Compound; Symmetry; System; Method; Remark; Result; experiment
(001) LaMnSi2 surface; Cmcm; t_film = 8.1 Å; DFT-PBE; -; magnetization M 0.58 μ_B/atom; -
MoWO6; P4mm; neutral O vacancy (next to 1 W), 32-atom cell; SCAN; doubtful: the moment doesn't fit the electron count, so bands are partly filled on this k-mesh; "net μ_spin per cell 0.610 μ_B; highest spin magnetic moment among all atomic sites 0.186 μ_B"; -
ordered Ba3Hf0.5Ti0.5O5; I-42m; -; SevenNet-0 (machine-learned potential); doubtful: the cell and its end members may not have kept one structure; enthalpy of mixing ΔH_mix from the I4/mcm end members Ba3TiO5 and Ba3HfO5 3.656 meV atom⁻¹; -
(110) LiGe2N3 surface; Cmc21; t_film = 9.6 Å; DFT-PBEsol; -; EA 3.30 eV; -
Au2O3 (auric oxide); Fdd2; (010) facet, t_film = 12.8 Å; HSE06@PBE; -; IP 7.49 eV; -
cubic strontium fluoride; -; Na_Sr defect, sublattice concentration 1/8; DFT-PBEsol; -; substitution energy E_sub 7.16 eV; -
TiNbGe4; F222; Ta_Ti defect, doped with 25% tantalum; AM05; -; density of electronic states g(E) within roughly 0.4 eV on either side of the Fermi level 0.373 states/eV per atom; -
Sr2CoH6; Fm-3m; Bi_Sr defect, sublattice concentration 1/8; LAK; -; density of electronic states g(E) within roughly 0.4 eV on either side of the Fermi level 0.210 states/eV per atom; -
(11-20) Al2CTe surface; R3m; t_film = 7.3 Å; hybrid DFT (HSE06); -; IP 5.12 eV; -
(110) CSi2 surface; Imma; t_film = 5.1 Å; DFT-PBE; -; EA 4.16 eV; -
TiO2 (titania); Pnma; (010) facet, t_film = 5.7 Å; RPBE; -; computed bandgap energy 3.45 eV; bulk TiO2 (phase not stated): band gap 3.2 eV (pure)
RuCoSi2; P21; (100) surface, 9.2 Å film; DFT-PBE; -; magnetization M 0.00 μ_B/atom; -
(11-20) PbSnSSe surface; R3m; t_film = 8.5 Å; DFT-PBEsol; doubtful: it includes the strain energy of another functional's geometry; γ_surf 0.32 J/m²; -
Cd3Zn3S5Se; P3m1; Bi_S defect (site 3 of 5), sublattice concentration 1/15; DFT-PBE; doubtful: the moment doesn't fit the electron count, so bands are partly filled on this k-mesh; "net μ_spin per cell 0.750 μ_B; highest spin magnetic moment among all atomic sites 0.498 μ_B"; -
In2GaAlO6; P-6m2; neutral Cu interstitial, 30-atom cell, from the pure elements; DFT-PBE; doubtful: it includes the strain energy of another functional's geometry; E_f 4.39 eV; -
(0001) Mo3Sn surface; P63/mmc; t_film = 9.3 Å; PW91; doubtful: it includes the strain energy of another functional's geometry; γ_surf 1.24 J/m²; -